Calculated properties

amorphous InGaZnO_x (In/Ga/Zn molar ratio 2/1/1), nearest metal to an H on metal at interstitial H (charge -1) by r²SCAN ΔSCF (remark: not checked against measurements; a learned potential made the glass; some sites aren't minima in HSE06; some sites include a lasting rearrangement of the glass; most sites probably have a lower form) → In 3d XPS BE shift variability between sites where the probed atom is In (1 SD, n = 14) 0.23 eV
amorphous InGaZnO_x (In/Ga/Zn molar ratio 2/1/3), metal with a share of the trapped electrons at interstitial H (charge -1; with two electrons trapped on metals) by r²SCAN ΔSCF (remark: not checked against measurements; a learned potential made the glass; some sites may ionize in a larger cell; some sites aren't minima in HSE06; most sites include a lasting rearrangement of the glass; most sites are probably less stable than at charge +1) → In 3d XPS BE shift variability between sites where the probed atom is In (1 SD, n = 29) 0.32 eV
amorphous In-Ga-Zn oxide (In:Ga:Zn = 4:2:3), nearest metal to an H on metal at an O vacancy holding one H (charge -1; with two electrons trapped on metals) by HSE06 ΔSCF on r²SCAN geometries (remark: not checked against measurements; a learned potential made the glass; most sites may ionize in a larger cell; some sites include a lasting rearrangement of the glass; most sites are probably less stable than at charge +1) → In 3d XPS BE shift variability between sites where the probed atom is In (1 SD, n = 6) 0.30 eV
amorphous In-Zn oxide (In:Zn = 5:1), nearest metal to an H on metal at an O vacancy holding two H (charge +2) by LAK ΔSCF on r²SCAN geometries (remark: not checked against measurements; a learned potential made the glass; some sites include a lasting rearrangement of the glass) → In 3d XPS BE shift variability between sites where the probed atom is In (1 SD, n = 4) 0.23 eV
amorphous InGaZnO_x (In/Ga/Zn molar ratio 3/1/1), metal atom (of those within 4 Å) whose 1s level changes most at an O vacancy (charge +2) by r²SCAN ΔSCF (remark: not checked against measurements; a learned potential made the glass; some sites aren't minima in HSE06; some sites include a lasting rearrangement of the glass) → In 3d XPS BE shift variability between sites where the probed atom is In (1 SD, n = 23) 0.28 eV
amorphous ternary oxide containing indium and zinc in a mole ratio of 1 to 5, metal with a share of the trapped electrons at interstitial H (charge -1; with two electrons trapped on metals) by LAK ΔSCF on r²SCAN geometries (remark: not checked against measurements; a learned potential made the glass; most sites may ionize in a larger cell; most sites include a lasting rearrangement of the glass; most sites are probably less stable than at charge +1) → In 3d XPS BE shift variability between sites where the probed atom is In (1 SD, n = 14) 0.28 eV
amorphous InGaZnO_x (In/Ga/Zn molar ratio 1/3/6), metal with a share of the trapped electrons at an O vacancy holding one H (charge -1; with two electrons trapped on metals) by LAK ΔSCF on r²SCAN geometries (remark: not checked against measurements; a learned potential made the glass; most sites may ionize in a larger cell; some sites aren't minima in HSE06; some sites include a lasting rearrangement of the glass; most sites are probably less stable than at charge +1) → In 3d XPS BE shift variability between sites where the probed atom is In (1 SD, n = 8) 0.31 eV
non-crystalline InGaZnO4, metal with a share of the trapped electrons at interstitial H (charge -1; with two electrons trapped on metals) by HSE06 ΔSCF on r²SCAN geometries (remark: not checked against measurements; a learned potential made the glass; some sites may ionize in a larger cell; some sites aren't minima in HSE06; most sites include a lasting rearrangement of the glass; most sites are probably less stable than at charge +1) → In 3d XPS BE shift variability between sites where the probed atom is In (1 SD, n = 68) 0.32 eV, Zn 2p XPS BE shift variability between sites where the probed atom is Zn (1 SD, n = 24) 0.38 eV